Task: estimate the vdW-DF3-opt2 result for Sc6N3S2O [C2/m].
Answer: D(E) averaged from about 0.4 eV below to about 0.4 eV above EF 0.303 states/eV per atom

Task: estimate the MS2 result for Sn2Pd [Fm-3m] (remark: doubtful).
Answer: D(E) averaged from about 0.4 eV below to about 0.4 eV above EF 0.367 states/eV per atom

Task: estimate the HSE06 result for Nb8Ni3Ru [C2/m] (-2% biaxial strain in the (001) plane).
Answer: D(E) averaged from about 0.4 eV below to about 0.4 eV above EF 0.739 states/eV per atom, E_strain 11.17 meV/atom and mean in-plane normal stress in the tension-positive convention -5.653 GPa

Q: What does rMS-RPBEl give for SnAu2Ag2Sb [P4mm]?
A: The D(E) averaged from about 0.4 eV below to about 0.4 eV above EF is 0.317 states/eV per atom.

Task: estimate the r2SCAN result for In3Pt2Pd [P-3m1].
Answer: D(E) averaged from about 0.4 eV below to about 0.4 eV above EF 0.322 states/eV per atom, frequency of the highest optical mode at Γ in the computed cell 154.3 cm^-1 and energy relative to the composition-weighted average of PdIn and PtIn in their Pm-3m forms -23.30 meV/atom

Task: estimate the vdW-DF3-opt1 result for Ru3Cu3NbTa2Ti3 [Cmm2].
Answer: D(E) averaged from about 0.4 eV below to about 0.4 eV above EF 0.702 states/eV per atom

Task: estimate the LDA result for CrRh2Sn [I4/mmm].
Answer: D(E) averaged from about 0.4 eV below to about 0.4 eV above EF 0.691 states/eV per atom and largest single-site spin moment (m_max) 2.622 Bohr magnetons

Q: What does r2SCAN give for GaCo2Ta [I4/mmm]?
A: The D(E) averaged from about 0.4 eV below to about 0.4 eV above EF is 0.219 states/eV per atom, the degree of spin polarisation around EF is 87.46 % and the largest single-site spin moment (m_max) is 1.153 Bohr magnetons.

Task: estimate the PBEsol result for Al6Rh4NbTa [I4/mmm].
Answer: D(E) averaged from about 0.4 eV below to about 0.4 eV above EF 0.369 states/eV per atom, Hill shear modulus 96.18 GPa, Hill-averaged Young's modulus 246.7 GPa, frequency of the highest optical mode at Γ in the computed cell 399.1 cm^-1, energy relative to the composition-weighted average of NbRh2Al3 and TaRh2Al3 in their P4/mmm forms 1.760 meV/atom and isotropic Poisson ratio (VRH) 0.282

Task: estimate the PBEsol result for V2W [Fmmm].
Answer: D(E) averaged from about 0.4 eV below to about 0.4 eV above EF 1.164 states/eV per atom

Q: What does r²SCAN+D3(BJ) give for MoNbTa2S8 [Pmm2]?
A: The D(E) averaged from about 0.4 eV below to about 0.4 eV above EF is 0.511 states/eV per atom.

Task: estimate the r2SCAN result for W5Cu [Cmmm].
Answer: D(E) averaged from about 0.4 eV below to about 0.4 eV above EF 0.778 states/eV per atom and frequency of the highest optical mode at Γ in the computed cell 207.1 cm^-1

Task: estimate the PBEsol result for Y2AgPt5P2 [I4mm].
Answer: D(E) averaged from about 0.4 eV below to about 0.4 eV above EF 0.455 states/eV per atom, Hill shear modulus 66.13 GPa, Hill-averaged Young's modulus 176.0 GPa, frequency of the highest optical mode at Γ in the computed cell 434.4 cm^-1, energy relative to the composition-weighted average of YPt3P and YAg3P in their P4mm forms 48.44 meV/atom and isotropic Poisson ratio (VRH) 0.331

Task: estimate the SCAN+rVV10 result for TiW2MoS2Se6 [Pmm2].
Answer: D(E) averaged from about 0.4 eV below to about 0.4 eV above EF 0.325 states/eV per atom

Task: estimate the HSE06 result for AuMgF4 [P2_1/c].
Answer: D(E) averaged from about 0.4 eV below to about 0.4 eV above EF 0.214 states/eV per atom

Q: What does r²SCAN+rVV10 give for Sc4In3YTe4 [I4mm]?
A: The D(E) averaged from about 0.4 eV below to about 0.4 eV above EF is 0.816 states/eV per atom.

Q: What does PBEsol give for PtTiGe [P-6m2]?
A: The D(E) averaged from about 0.4 eV below to about 0.4 eV above EF is 0.552 states/eV per atom.

Q: What does PBEsol+SOC give for AlCo [P2_13]?
A: The D(E) averaged from about 0.4 eV below to about 0.4 eV above EF is 0.951 states/eV per atom.

Task: estimate the r²SCAN+SOC result for Zn2Pt3Nb [P4/mmm].
Answer: D(E) averaged from about 0.4 eV below to about 0.4 eV above EF 0.362 states/eV per atom

Q: What does LDA give for V4SiS8 [F-43m]?
A: The D(E) averaged from about 0.4 eV below to about 0.4 eV above EF is 0.628 states/eV per atom, the largest single-site spin moment (m_max) is 0.019 Bohr magnetons and the degree of spin polarisation around EF is 5.41 %.

Task: estimate the HSE06 result for PtNiSb2 [P-3m1].
Answer: D(E) averaged from about 0.4 eV below to about 0.4 eV above EF 0.361 states/eV per atom

Task: estimate the HSE06 result for Zr2O [Pnnm].
Answer: D(E) averaged from about 0.4 eV below to about 0.4 eV above EF 0.314 states/eV per atom

Task: estimate the LDA result for Zr2MoN [C2/m].
Answer: D(E) averaged from about 0.4 eV below to about 0.4 eV above EF 0.725 states/eV per atom

Q: What does HSE06 give for CoCu2Al3 [C2/m]?
A: The D(E) averaged from about 0.4 eV below to about 0.4 eV above EF is 0.273 states/eV per atom.

Task: estimate the LDA (VWN) result for CdO [Fm-3m].
Answer: D(E) averaged from about 0.4 eV below to about 0.4 eV above EF 0.289 states/eV per atom

Task: estimate the PBEsol result for HfTeSe [C2/m].
Answer: D(E) averaged from about 0.4 eV below to about 0.4 eV above EF 0.186 states/eV per atom

Q: What does optB86b-vdW give for W3Ti [C2/m]?
A: The D(E) averaged from about 0.4 eV below to about 0.4 eV above EF is 0.718 states/eV per atom.

Task: estimate the r2SCAN result for Ga3AlRu6W2 [I4mm].
Answer: D(E) averaged from about 0.4 eV below to about 0.4 eV above EF 0.517 states/eV per atom and frequency of the highest optical mode at Γ in the computed cell 324.8 cm^-1

Q: What does PBEsol give for Al4Ga2N5P [P3m1]?
A: The D(E) averaged from about 0.4 eV below to about 0.4 eV above EF is 0.074 states/eV per atom, the Hill shear modulus is 81.17 GPa, the Hill-averaged Young's modulus is 208.8 GPa, the elastic stiffness c11 is 272.0 GPa, the elastic stiffness c12 is 109.5 GPa and the elastic stiffness c13 is 97.93 GPa.

Task: estimate the r²SCAN+SOC result for Ga4In2N3Sb3 [P3m1].
Answer: D(E) averaged from about 0.4 eV below to about 0.4 eV above EF 0.157 states/eV per atom

Q: What does optB88-vdW give for MgCaBa2N8 [C2]?
A: The D(E) averaged from about 0.4 eV below to about 0.4 eV above EF is 0.526 states/eV per atom.

Q: What does LDA (VWN) give for BiZrMg [P4/nmm]?
A: The D(E) averaged from about 0.4 eV below to about 0.4 eV above EF is 0.435 states/eV per atom.